Relaxed structures from a DFT study of Pt(MeCp)Me3 adsorbed on bare monoclinic HfO2(-111)

They can include metastable forms and reference structures, such as a clean host or a free molecule. Learned potentials proposed many of the starting structures, and made any amorphous part.

A slab (C9H16Hf36O72Pt), relaxed in r2SCAN+rVV10 with the first 36 atoms held:
134
Lattice="11.8704 0 0 -4.9449 11.0328 0 0 0 30" pbc="T T F"
O 7.925 3.174 5
O 2.319 6.852 5
O -3.286 10.529 5
O 10.59 0.415 5.448
O 4.985 4.093 5.448
O -0.62 7.771 5.448
O 4.385 0.5 5.553
O -1.22 4.177 5.553
O 5.045 7.855 5.553
O 8.164 0.628 5.949
Hf 9.442 2.306 5.904
O 2.559 4.306 5.949
Hf 3.837 5.984 5.904
O -3.046 7.983 5.949
Hf -1.768 9.662 5.904
O 1.771 1.988 6.135
O 8.036 5.665 6.135
O 2.431 9.343 6.135
Hf 3.791 2.556 6.16
Hf -1.815 6.234 6.16
Hf 4.451 9.911 6.16
Hf 6.25 0.095 6.445
Hf 0.579 0.316 6.425
Hf 0.645 3.773 6.445
Hf 6.844 3.994 6.425
Hf 6.91 7.45 6.445
Hf 1.239 7.671 6.425
O 5.826 2.099 6.943
O 0.221 5.776 6.943
O 6.486 9.454 6.943
O -0.571 2.208 7.154
O 5.695 5.886 7.154
O 0.089 9.564 7.154
O 8.513 3.061 7.492
O 2.908 6.738 7.492
O -2.697 10.416 7.492
O 3.739 2.894 8.131
O -1.866 6.581 8.131
O 4.398 10.255 8.129
O 6.638 0.183 8.496
O 1.034 3.86 8.495
O 7.298 7.536 8.498
O 0.226 0.264 8.735
O 6.493 3.941 8.734
O 0.887 7.619 8.733
Hf 5.488 2.021 9.033
Hf -0.121 5.703 9.031
Hf 6.147 9.382 9.041
O 4.213 0.431 9.194
O -1.396 4.112 9.172
O 4.875 7.783 9.19
Hf -0.287 2.242 9.27
Hf 5.98 5.919 9.271
Hf 0.377 9.598 9.271
Hf 8.541 3.542 9.496
Hf 2.935 7.217 9.498
Hf -2.673 10.886 9.504
O 9.649 1.676 9.593
O 4.038 5.347 9.572
O -1.559 9.026 9.582
Hf 8.377 0.075 9.745
Hf 2.769 3.76 9.736
Hf -2.84 7.441 9.747
O 1.765 1.837 10.041
O 8.031 5.521 10.045
O 2.424 9.194 10.043
O 7.223 1.92 10.281
O 1.614 5.596 10.278
O -3.981 9.274 10.278
O 4.518 2.882 10.646
O -1.094 6.553 10.649
O 5.147 10.219 10.637
O -0.237 2.797 11.26
O 6.002 6.386 11.279
O 0.419 10.1 11.274
O 8.83 3.581 11.617
O 3.227 7.24 11.613
O -2.365 10.925 11.629
O 8.044 0.011 11.845
O 2.436 3.686 11.827
O -3.179 7.375 11.841
Hf 1.42 1.791 12.302
Hf 7.614 2.014 12.33
Hf 7.679 5.465 12.331
Hf 2.008 5.685 12.329
Hf 2.079 9.14 12.339
O 0.189 0.147 12.424
Hf -3.603 9.377 12.358
Hf 4.467 3.227 12.615
O 6.487 3.799 12.635
Hf -1.136 6.914 12.614
O 0.882 7.475 12.611
Hf 5.125 10.578 12.626
O 6.344 8.832 12.768
O 5.703 1.485 12.851
Hf -1.183 3.489 12.856
O 0.103 5.163 12.881
Hf 5.078 7.159 12.863
Hf -0.513 10.833 12.86
O 9.473 1.628 13.234
O 3.868 5.281 13.232
O -1.696 8.951 13.209
O 3.266 1.688 13.325
O -2.338 5.371 13.326
O 3.919 9.019 13.32
O 0.319 2.567 13.757
O 6.603 6.288 13.769
O 1 9.957 13.772
H 11.43 0.91 14.974
H -3.06 10.596 15.078
H 8.423 6.995 15.178
C -4.038 10.172 15.271
C 6.585 10.902 15.259
C 5.574 10.019 15.709
C 7.577 8.852 15.755
H 4.526 10.256 15.826
C -3.295 7.764 15.941
H -2.278 8.149 15.872
C 6.183 8.759 16.027
H 5.674 7.871 16.371
H 8.448 7.279 16.91
H 1.577 1.533 17.363
Pt 7.053 10.404 17.477
H -0.02 1.925 18.046
C 0.81 1.217 18.072
H -2.547 9.631 18.487
H 9.82 0.141 18.676
C -3.564 9.598 18.883
H 8.007 8.561 19.05
C 5.725 10.588 19.03
H 1.23 1.191 19.076
H 5.391 9.594 19.328
H -3.598 10.134 19.83
H 11.12 0.058 19.884

A slab (C9H16Hf36O72Pt), relaxed in r2SCAN+rVV10 with the first 36 atoms held:
134
Lattice="11.8704 0 0 -4.9449 11.0328 0 0 0 30" pbc="T T F"
O 7.925 3.174 5
O 2.319 6.852 5
O -3.286 10.529 5
O 10.59 0.415 5.448
O 4.985 4.093 5.448
O -0.62 7.771 5.448
O 4.385 0.5 5.553
O -1.22 4.177 5.553
O 5.045 7.855 5.553
O 8.164 0.628 5.949
Hf 9.442 2.306 5.904
O 2.559 4.306 5.949
Hf 3.837 5.984 5.904
O -3.046 7.983 5.949
Hf -1.768 9.662 5.904
O 1.771 1.988 6.135
O 8.036 5.665 6.135
O 2.431 9.343 6.135
Hf 3.791 2.556 6.16
Hf -1.815 6.234 6.16
Hf 4.451 9.911 6.16
Hf 6.25 0.095 6.445
Hf 0.579 0.316 6.425
Hf 0.645 3.773 6.445
Hf 6.844 3.994 6.425
Hf 6.91 7.45 6.445
Hf 1.239 7.671 6.425
O 5.826 2.099 6.943
O 0.221 5.776 6.943
O 6.486 9.454 6.943
O -0.571 2.208 7.154
O 5.695 5.886 7.154
O 0.089 9.564 7.154
O 8.513 3.061 7.492
O 2.908 6.738 7.492
O -2.697 10.416 7.492
O 3.738 2.893 8.131
O -1.867 6.58 8.131
O 4.397 10.255 8.129
O 6.638 0.183 8.496
O 1.033 3.86 8.495
O 7.297 7.536 8.498
O 0.226 0.264 8.735
O 6.493 3.941 8.734
O 0.886 7.618 8.734
Hf 5.487 2.021 9.033
Hf -0.122 5.702 9.032
Hf 6.146 9.382 9.042
O 4.212 0.431 9.194
O -1.397 4.111 9.174
O 4.874 7.783 9.191
Hf -0.288 2.242 9.27
Hf 5.979 5.919 9.271
Hf 0.376 9.598 9.271
Hf 8.54 3.542 9.496
Hf 2.934 7.216 9.498
Hf -2.673 10.887 9.504
O 9.648 1.676 9.592
O 4.037 5.347 9.571
O -1.56 9.025 9.581
Hf 8.377 0.075 9.746
Hf 2.768 3.759 9.736
Hf -2.84 7.441 9.746
O 1.764 1.837 10.042
O 8.03 5.52 10.044
O 2.422 9.194 10.044
O 7.223 1.92 10.281
O 1.613 5.595 10.278
O -3.981 9.274 10.278
O 4.517 2.883 10.646
O -1.095 6.553 10.649
O 5.149 10.221 10.638
O -0.239 2.794 11.261
O 6.001 6.386 11.279
O 0.415 10.098 11.275
O 8.828 3.581 11.617
O 3.224 7.239 11.612
O -2.366 10.924 11.628
O 8.042 0.01 11.846
O 2.434 3.686 11.828
O -3.18 7.374 11.84
Hf 1.418 1.79 12.305
Hf 7.612 2.014 12.33
Hf 7.678 5.465 12.332
Hf 2.006 5.684 12.33
Hf 2.076 9.139 12.338
O 0.19 0.145 12.432
Hf -3.605 9.376 12.354
Hf 4.465 3.226 12.616
O 6.485 3.798 12.636
Hf -1.139 6.913 12.615
O 0.88 7.474 12.613
Hf 5.124 10.578 12.63
O 6.343 8.831 12.769
O 5.701 1.484 12.851
Hf -1.186 3.488 12.856
O 0.1 5.163 12.879
Hf 5.076 7.158 12.863
Hf -0.516 10.832 12.862
O 9.47 1.629 13.234
O 3.866 5.281 13.233
O -1.704 8.952 13.215
O 3.264 1.687 13.325
O -2.34 5.372 13.328
O 3.917 9.017 13.316
O 0.316 2.567 13.758
O 6.601 6.286 13.769
O 0.998 9.956 13.773
H 11.373 0.916 14.983
H -3.116 10.608 15.128
H 8.364 6.999 15.217
C -4.096 10.182 15.308
C 6.526 10.908 15.267
C 5.508 10.018 15.692
C 7.515 8.86 15.773
H 4.458 10.251 15.79
H -2.34 8.159 15.906
C -3.357 7.774 15.974
C 6.113 8.759 16.015
H 5.601 7.867 16.343
H 8.382 7.298 16.948
H 0.39 1.941 17.531
Pt 6.927 10.394 17.499
H 1.875 1.107 18.058
C 0.79 1.143 18.159
H -2.837 9.31 18.558
H 9.87 0.52 18.711
H 4.846 9.782 18.938
C 5.5 10.656 18.948
C -3.818 9.535 18.981
H 0.532 1.336 19.199
H 7.568 8.611 19.301
H -3.695 10.193 19.84
H 5.942 10.763 19.937
